Calculations on tetragonal Au2NiTa (P4mm) with r2SCAN meta-GGA yield an electrons per atom (filled shells, Ta 5d) of 4.1, a band centre from the Fermi level (filled shells, Ta 5d) of -2.69 eV, an electrons per atom (filled shells, Ni 3d) of 8.8, a band centre from the Fermi level (filled shells, Ni 3d) of -1.90 eV, an electrons per atom (filled shells, Au 5d) of 9.7 and a band centre from the Fermi level (filled shells, Au 5d) of -4.79 eV.
With r2SCAN meta-GGA, we obtain for tetragonal CoPd8 (I4/mmm) an electrons per atom (filled shells, Co 3d) of 7.5, a band centre from the Fermi level (filled shells, Co 3d) of -2.74 eV, an electrons per atom (filled shells, Pd 4d) of 9.3 and a band centre from the Fermi level (filled shells, Pd 4d) of -2.66 eV.
With r2SCAN meta-GGA, we obtain for orthorhombic AgPt14Sb (Cmmm) an electrons per atom (filled shells, Sb 5p) of 3.1 and a band centre from the Fermi level (filled shells, Sb 5p) of -5.50 eV.
Calculations on trigonal FeH8Mg2Sr (P-3m1) with r2SCAN meta-GGA yield an electrons per atom (filled shells, Fe 3d) of 7.3, a band centre from the valence band top (filled shells, Fe 3d) of -0.87 eV, an electrons per atom (filled shells, H 1s) of 1.5 and a band centre from the valence band top (filled shells, H 1s) of -3.40 eV.
Calculations on triclinic Cs4GeO4 (P-1) with r2SCAN meta-GGA yield an electrons per atom (filled shells, Cs 5p) of 5.9, a band centre from the valence band top (filled shells, Cs 5p) of -7.77 eV, an electrons per atom (filled shells, Ge 4s) of 0.6, a band centre from the valence band top (filled shells, Ge 4s) of -5.38 eV, an electrons per atom (filled shells, Ge 4p) of 1.0 and a band centre from the valence band top (filled shells, Ge 4p) of -2.59 eV.
Calculations on CoMn2Fe3(PO4)6 (P1) with r²SCAN+U yield an electrons per atom (filled shells, P 3p) of 1.0, a band centre from the valence band top (filled shells, P 3p) of -5.28 eV, an electrons per atom (filled shells, O 2p) of 5.1 and a band centre from the valence band top (filled shells, O 2p) of -3.10 eV.
With r2SCAN meta-GGA, we obtain for rhombohedral Rh4Sn3Y (R-3m) an electrons per atom (filled shells, Sn 5p) of 2.6 and a band centre from the Fermi level (filled shells, Sn 5p) of -4.07 eV.
Calculations on SrCaMgAs2 (Cmc21) with r²SCAN+rVV10 yield an electrons per atom (filled shells, As 4s) of 1.8, a band centre from the valence band top (filled shells, As 4s) of -9.85 eV, an electrons per atom (filled shells, As 4p) of 5.0 and a band centre from the valence band top (filled shells, As 4p) of -1.69 eV.
Calculations on rhombohedral ClGdH2 (R-3m) with r²SCAN+rVV10 yield an electrons per atom (filled shells, Gd 5d) of 1.9, an electrons per atom (filled shells, Gd 4f) of 7.1, a band centre from the valence band top (filled shells, Gd 4f) of -4.76 eV, an electrons per atom (filled shells, H 1s) of 1.2, a band centre from the valence band top (filled shells, H 1s) of -3.60 eV and an electrons per atom (filled shells, Cl 3p) of 5.3.
With r2SCAN meta-GGA, we obtain for hexagonal CaCo2In9 (P6/mmm) an electrons per atom (filled shells, Co 3d) of 8.0, a band centre from the Fermi level (filled shells, Co 3d) of -1.61 eV, an electrons per atom (filled shells, In 5s) of 1.1, a band centre from the Fermi level (filled shells, In 5s) of -5.70 eV, an electrons per atom (filled shells, In 5p) of 2.1 and a band centre from the Fermi level (filled shells, In 5p) of -3.56 eV.
Calculations on monoclinic MgSe4Zr2 (P2/m) with r2SCAN meta-GGA yield an electrons per atom (filled shells, Zr 4d) of 2.9, an electrons per atom (filled shells, Se 4p) of 4.7 and a band centre from the Fermi level (filled shells, Se 4p) of -4.12 eV.
Calculations on orthorhombic CoIrNi2 (Pmm2) with r2SCAN meta-GGA yield an electrons per atom (filled shells, Co 3d) of 7.7, a band centre from the Fermi level (filled shells, Co 3d) of -3.09 eV, an electrons per atom (filled shells, Ni 3d) of 8.8, a band centre from the Fermi level (filled shells, Ni 3d) of -2.45 eV, an electrons per atom (filled shells, Ir 5d) of 8.0 and a band centre from the Fermi level (filled shells, Ir 5d) of -3.84 eV.
With r2SCAN meta-GGA, we obtain for Nb3W4Cr (P4/mmm) an electrons per atom (filled shells, Nb 4d) of 4.3, a band centre from the Fermi level (filled shells, Nb 4d) of -2.29 eV, an electrons per atom (filled shells, W 5d) of 4.9, a band centre from the Fermi level (filled shells, W 5d) of -2.27 eV, an electrons per atom (filled shells, Cr 3d) of 5.1 and a band centre from the Fermi level (filled shells, Cr 3d) of -1.95 eV.
With r²SCAN+U, we obtain for TlWF6 (P-1) an electrons per atom (filled shells, F 2p) of 5.5 and a band centre from the valence band top (filled shells, F 2p) of -5.11 eV.
Calculations on tetragonal AlMg2Zn2 (P4/mbm) with r2SCAN meta-GGA yield an electrons per atom (filled shells, Zn 3d) of 10, a band centre from the Fermi level (filled shells, Zn 3d) of -7.77 eV, an electrons per atom (filled shells, Al 3p) of 3.5 and a band centre from the Fermi level (filled shells, Al 3p) of -2.91 eV.
Calculations on monoclinic FeLa8Sn2 (C2/m) with r2SCAN meta-GGA yield an electrons per atom (filled shells, Sn 5s) of 1.3, a band centre from the Fermi level (filled shells, Sn 5s) of -7.21 eV, an electrons per atom (filled shells, Sn 5p) of 2.8 and a band centre from the Fermi level (filled shells, Sn 5p) of -1.99 eV.
With r²SCAN+rVV10, we obtain for monoclinic AcIO2Pb (P2_1/m) an electrons per atom (filled shells, Pb 6s) of 1.8, a band centre from the valence band top (filled shells, Pb 6s) of -5.54 eV, an electrons per atom (filled shells, Pb 6p) of 1.1, a band centre from the valence band top (filled shells, Pb 6p) of -2.42 eV, an electrons per atom (filled shells, Ac 6d) of 1.3 and a band centre from the valence band top (filled shells, Ac 6d) of -2.46 eV.
Calculations on triclinic C20H16Cl2O4 (P-1) with r²SCAN+rVV10 yield an electrons per atom (filled shells, C 2p) of 2.7, a band centre from the valence band top (filled shells, C 2p) of -4.48 eV, an electrons per atom (filled shells, H 1s) of 0.7, a band centre from the valence band top (filled shells, H 1s) of -5.28 eV, an electrons per atom (filled shells, O 2p) of 4.4 and a band centre from the valence band top (filled shells, O 2p) of -3.73 eV.
Calculations on BaAu4In2Ga (R-3m) with r2SCAN meta-GGA yield an electrons per atom (filled shells, Ba 5p) of 6.0, a band centre from the Fermi level (filled shells, Ba 5p) of -13.74 eV, an electrons per atom (filled shells, Au 5d) of 9.7, a band centre from the Fermi level (filled shells, Au 5d) of -4.80 eV, an electrons per atom (filled shells, In 5s) of 1.5 and a band centre from the Fermi level (filled shells, In 5s) of -5.38 eV.
Calculations on monoclinic CaCd2Rb2Te4 (C2/m) with r²SCAN+rVV10 yield an electrons per atom (filled shells, Te 5p) of 5.2 and a band centre from the valence band top (filled shells, Te 5p) of -1.69 eV.
Calculations on monoclinic GaGe3Sr3 (C2/m) with r2SCAN meta-GGA yield an electrons per atom (filled shells, Ge 4p) of 3.5 and a band centre from the Fermi level (filled shells, Ge 4p) of -2.30 eV.
Calculations on tetragonal CoFeIr2Ta2Zn2 (P-4m2) with r2SCAN meta-GGA yield an electrons per atom (filled shells, Ta 5d) of 4.1, a band centre from the Fermi level (filled shells, Ta 5d) of -3.16 eV, an electrons per atom (filled shells, Fe 3d) of 6.9, a band centre from the Fermi level (filled shells, Fe 3d) of -1.95 eV, an electrons per atom (filled shells, Co 3d) of 7.9 and a band centre from the Fermi level (filled shells, Co 3d) of -2.19 eV.
With r²SCAN+rVV10, we obtain for C16H14N4O6 (C2/c) an electrons per atom (filled shells, N 2p) of 3.5 and a band centre from the valence band top (filled shells, N 2p) of -6.67 eV.
With r2SCAN meta-GGA, we obtain for orthorhombic CoNbPtV (Pmmm) an electrons per atom (filled shells, Pt 5d) of 8.8 and a band centre from the Fermi level (filled shells, Pt 5d) of -4.42 eV.